Crystal	Case	Functional	Remark	Result
amorphous HfO2 with 6.7 OH/nm²	reaction O-[C4H12NSi]* + Hf(OiPr)4 → O-Hf(OiPr)3* + [C4H12NSi]OiPr (Hf(OiPr)4 = tetraisopropoxohafnium) at a full inhibitor layer of bis(dimethylamino)dimethylsilane (bound by SiMe2(NMe2)2 + H* → SiC4H12N* + C2H7N; 1.7 per nm²), less one molecule per cell,, 1.19 nm² slab cell, gas phase at 10 Pa	transition-state theory on HSE06-D3(BJ)//r2SCAN+rVV10	not checked against measurements; crowded by its periodic images; one patch of a glass that a learned potential made; with estimated vibrations	log10 of the first-order rate constant for reaction of the adsorbed species, in s⁻¹, at 250 °C -2.8
clean tungsten (110) surface	reaction AlMe2(OiPr) → AlMe(OiPr)* + Me* (AlMe2(OiPr) = isopropoxodimethylaluminium) at a full inhibitor layer of butanethiol (bound by BuSH → C4H9S* + ½ H2; 6.1 per nm²), 1.48 nm² of surface per supercell	rev-vdW-DF2//r2SCAN+rVV10	not checked against measurements; the inhibitors move aside, over an unknown barrier	adsorbed-product state energy with respect to the isolated reactants 2.95 eV
TiN (100), bare	tricarbonyl(cycloheptatriene)molybdenum adsorbed on a full inhibitor layer of 3-hexyne (bound by hexyne → C6H9* + ½ H2; 2.8 per nm²), 1.78 nm² slab cell, gas phase at 10 Pa	transition-state theory on r2SCAN+rVV10	not checked against measurements; with estimated vibrations	common logarithm of the fraction of sites occupied by the intact molecule at equilibrium at 250 °C, disregarding reactions -8.4
dried amorphous SiO2 with 1.4 × 10¹⁴ free OH/cm² and strained, exposed surface Si	reaction O-H* + Hf(MeCp)2Me(OMe) → O-Hf(MeCp)2(OMe)* + CH4 (Hf(MeCp)2Me(OMe) = methoxo(methyl)bis(methylcyclopentadienyl)hafnium), 1.45 nm² slab cell, gas phase at 10 Pa	transition-state theory on rev-vdW-DF2//r2SCAN+rVV10	this method missed its lab check on sticking probabilities; one patch of a glass that a learned potential made; the slab has a lower form; with estimated vibrations	log10(r_net / s⁻¹) per site at 150 °C, competing reactions neglected -5.9; log10(r_net / s⁻¹) per site at 250 °C, competing reactions neglected -4.2; log10(r_net / s⁻¹) per site at 350 °C, competing reactions neglected -4.3; log10(r_net / s⁻¹) per site at 450 °C, competing reactions neglected -4.4